First-principles data

| Crystal | Space group | System | experiment | Method | Remark | Result |
|---|---|---|---|---|---|---|
| WRu₂Al | Fm3̄m | - | - | r2SCAN+SOC | - | average DOS within approximately ±0.4 eV of the Fermi level 0.974 states/eV per atom |
| TaNb₆Mo₂(100) surface | C2/m | 9.7 Å thick | - | HSE06 | - | average DOS within approximately ±0.2 eV of the Fermi level 0.713 states/eV per atom |
| ferric vanadate (FeVO₄) | I4̄m2 | - | FeVO4 (phase I, P-1): band gap = 2.1 eV | LDA+U | - | theoretical largest spacing between adjacent energy levels near the Fermi level 2.489 eV; theoretical energy separation between the highest filled and lowest empty states 2.489 eV |
| delafossite copper gallium oxide | R3̄m | Cr_Cu center, 25% Cr doping | - | r2SCAN | - | cell spin magnetic moment 4.984 μ_B |
| ZrSn₂S₃Se₃ | P3m1 | - | - | LDA | - | theoretical largest spacing between adjacent energy levels near the Fermi level 0.343 eV; theoretical energy separation between the highest filled and lowest empty states 0.343 eV |
| ZnCdHg₈S₄Se₆ | C222 | - | - | PBEsol | doubtful: it relaxed to a cell whose proportions differ from the given one's by over 8% | heat of formation -0.3 eV atom⁻¹ |
| RbAuC₂(110) surface | P4/mmm | 6.3 Å thick | - | LDA | - | ionization potential (IP) 5.0 eV |
| MgVO₃(010) surface | Cmcm | 15.2 Å thick | - | HSE12s | - | maximum atom-resolved spin moment 0.800 μ_B |